{"formula": "clean (100) surface of silicon with buckled dimers in a p(2×2) arrangement", "case": "one impact of a neutral 25 eV N atom, incident along the normal, on a line that passes 1.79 Å from Si at the top and 0.84 Å from Si 1.4 Å below the top, slab at 0 K, depths below the host's highest atom, negative above it", "xc": "r2SCAN molecular dynamics", "remark": "one trajectory, not a mean", "instantaneous slab kinetic energy (t = 20.1 fs) [eV]": 2.43, "instantaneous slab kinetic energy (t = 20.7 fs) [eV]": 4.08, "instantaneous slab kinetic energy (t = 37.9 fs) [eV]": 8.15, "instantaneous slab kinetic energy (t = 80 fs) [eV]": 9.30, "instantaneous slab kinetic energy (t = 183.1 fs) [eV]": 8.44, "instantaneous slab kinetic energy (t = 318.1 fs) [eV]": 8.41}
{"formula": "gas-phase dissociative electron attachment e⁻ + As(NEt2)2(OH) → As(NEt2)(OH)⁻ + NEt2", "xc": "r2SCAN-D4//ωB97X-D3(BJ)", "remark": "not checked against measurements", "thermochemical threshold at 0 K [eV]": 1.45}
{"formula": "amorphous In-Ga-Zn oxide (In:Ga:Zn = 10:1:1)", "case": "In atom (neighbours O at 2.05, 2.20 and 2.20 Å; nearest metal Zn at 2.90 Å; 2.78 Å from the defect) with the most spin in its sphere at an O vacancy holding one H (charge 0; as H on metal; the missing O was bonded to 3 In and 1 Ga; nearest metals Ga at 1.8 Å, In at 2.3 Å, In at 2.5 Å, In at 2.8 Å and In at 3.5 Å)", "xc": "HSE06 on r2SCAN geometries", "remark": "not checked against measurements; a learned potential made the glass; it may ionize in a larger cell; this method's Ga and In couplings were 30 to 70% too small in two measured radicals; the isotropic part lacks core polarization; this form is never the stable one in HSE06", "Fermi contact term for ¹¹⁵In [MHz]": 6979, "principal ¹¹⁵In hyperfine coupling constant of least magnitude [MHz]": 6883, "principal ¹¹⁵In hyperfine coupling constant of intermediate magnitude [MHz]": 6886, "¹¹⁵In hyperfine coupling tensor principal component (largest in magnitude) [MHz]": 7167}
{"formula": "gas-phase dissociative electron attachment e⁻ + CoF(iPr-amd) → CoF⁻ + iPr-amd", "case": "iPr-amd: N,N'-diisopropylacetamidinato", "xc": "B2GP-PLYP-D3(BJ)//ωB97X-D3(BJ)", "remark": "not checked against measurements", "thermochemical threshold at 0 K [eV]": 2.84}
{"formula": "ordered Mg0.5Zn0.5Se", "sg": "P-4m2, #115", "case": "tin-on-selenium substitution, an ordered alloy, with the pure elements as reservoirs", "xc": "r2SCAN+rVV10 with HSE06 band edges", "remark": "not checked against measurements", "E_form (E_F at midgap) [eV]": 4.55, "thermodynamically stable charge state at E_F = E_VBM + E_g/2 [e]": 0.00}
{"formula": "bixbyite In2O3", "case": "mercury-on-indium substitution, charge 0, spin 1/2, on the In site with 6 O at a mean 2.19 Å, about C2 symmetry, nucleus: Hg with 4 O at 2.13 to 2.25 Å, part of the defect, 2.13 Å from the atom with the most spin", "xc": "DD-PBE0 on HSE06 geometries", "N↑ − N↓ in the atom's Voronoi cell [electrons]": 0.211}
{"formula": "exchange reaction Pt(CH3)F5(g) + Al(CH3)3(g) → Pt(CH3)2F4(g) + Al(CH3)2F(g)", "xc": "r2SCAN-D4//ωB97X-D3(BJ)", "remark": "not checked against measurements; a species has a lower, rearranged form; a lower saddle may exist; strong spin-orbit coupling is left out; a species is a high-lying triplet, not what would really form", "enthalpy barrier at 298 K with respect to the free reactants on the triplet potential energy surface [kJ mol⁻¹]": -276.9}
{"formula": "O interstitial at SiO2/polar Al0.25Ga0.75N interfaces", "case": "0.3 Å into the amorphous SiO2 from interface 2, the N face, (000-1), of Al0.25Ga0.75N against SiO2, bonded to 1 Ga + 1 O + 1 Si at charge +2, bonded to 1 Ga + 1 Si at charge -2, Fermi level at the VBM of Al0.25Ga0.75N, against O2 molecules", "xc": "r2SCAN", "remark": "one site in one model; its depth differs with its charge; not checked against measurements", "defect formation energy E_f for q = -1 [eV]": 2.81}
{"formula": "amorphous oxide with a metal composition of In:Ga:Zn = 5:1:3", "case": "In atom (bonded to 5 O; 2.83 Å from the defect) at interstitial H (charge +1; as a hydroxyl; nearest metals In at 2.6 Å, In at 2.6 Å, In at 2.7 Å, In at 2.7 Å and In at 2.8 Å)", "xc": "LAK on r2SCAN geometries", "remark": "such values missed their lab check, which had only other elements; a learned potential made the glass; the sign means little, as η is near 1", "¹¹⁵In quadrupole coupling C_Q (eQV_zz/h) [MHz]": -214}
{"formula": "gas-phase oxidative addition of HI to Ir(CH2CHCH2)(CO)3 to form IrH(CH2CHCH2)I(CO)3", "xc": "PBE0-D3(BJ)//ωB97X-D3(BJ)", "remark": "the same calculation in ωB97M-V missed its lab check on activation energies; part of the path wasn't followed, so the barrier may be higher", "activation enthalpy at 298 K relative to the separated reactants on the singlet surface [kJ mol⁻¹]": 33.1}
{"formula": "clean Pt(111)", "case": "ordered monolayer of the amine C12H27N (R-NH2 → RNH2*, R = dodecyl), 5 molecules per nm², 1 per cell", "xc": "optB88-vdW on rev-vdW-DF2 geometries", "remark": "this kind of calculation missed its lab check; such changes were mostly too negative; noisy by about 0.05 eV", "work function change upon coating [eV]": -3.67}
{"formula": "(0001)-oriented wurtzite-type AlN between Ru(0001) electrodes at zero bias", "case": "8 cation planes thick, hcp Ru strained to fit the film, abrupt single-domain model, with 1/3 H added for each outermost cation at its top interface, polarized toward the top interface", "xc": "r2SCAN+rVV10", "remark": "not checked against measurements; sensitive to the k-mesh in the reference capacitor", "ΔΦ_Bn (top interface, vs. stoichiometric interface) [eV]": -0.08}